Computed values

We ran r²SCAN on S on N's site next to Zn on Ga's site in wurtzite GaN in P63mc (charge 0) (remark: such values missed their lab check, which had only other elements) and found that its initial-state Ga 2p binding-energy shift from the perfect crystal (mean over 3 atoms 2.8 Å from the defect's centre) is 0.43 eV, its initial-state Ga 2p binding-energy shift from the perfect crystal (mean over 4 atoms 3.3 Å from the defect's centre) is -0.12 eV, its initial-state Ga 2p binding-energy shift from the perfect crystal (mean over 2 atoms 3.7 Å from the defect's centre) is -0.16 eV and its initial-state Ga 2p binding-energy shift from the perfect crystal (mean over 2 atoms 3.9 Å from the defect's centre) is -0.17 eV. We ran r²SCAN on the Te-vacancy pair ($\mathrm{Te_{As}}$–$\mathrm{V_{In}}$) in CuAu-type In$_{0.5}$Ga$_{0.5}$As ((001) layers occupied alternately by In and Ga (in practice a mostly random solid solution), charge q = -2) (remark: such values missed their lab check, which had only other elements; one k-point can split like atoms by about 0.3 eV) and found that its initial-state Ga 2p binding-energy shift from the perfect crystal (mean over 2 atoms 5.0 Å from the defect's centre) is -0.57 eV. We ran r²SCAN on Si on Ga's site next to Zn on Ga's site in zinc-blende GaP in F-43m (charge 0) (remark: such values missed their lab check, which had only other elements; one k-point can split like atoms by about 0.3 eV) and found that its initial-state Ga 2p binding-energy shift from the perfect crystal (mean over 2 atoms 5.1 Å from the defect's centre, the lower in value of 2 sorts there) is -0.15 eV, its initial-state Ga 2p binding-energy shift from the perfect crystal (mean over 2 atoms 5.1 Å from the defect's centre, the higher in value of 2 sorts there) is 0.17 eV and its initial-state Ga 2p binding-energy shift from the perfect crystal (one atom 5.8 Å from the defect's centre) is -0.14 eV.